Simulation summary

1. monoclinic HfO2(001) after amination, with bridge-bonded NH2 at 3.8 nm⁻² and bridge-bonded OH at 3.8 nm⁻², surface Hf atom (bonded to 5 O and N, and to O of the adsorbate; 1.2 Å below the adsorbate-free surface's top heavy atom) beside the adsorbed product of the step N-H* + MoO2Cl2 → N-MoO2Cl* + HCl, adsorption density 0.95 nm⁻²: HSE06 ΔSCF on r²SCAN+rVV10 geometries (remark: its lab check passed, but had no case like this; the surface is metastable, as it has a lower form; the product may have lower forms; less sure for a transition metal in a compound) Hf 4f7/2 CLS relative to the substrate component -0.30 eV